Computed values

TaGa3 (P6/mmm) | r²SCAN | calculated Eg 0.00 eV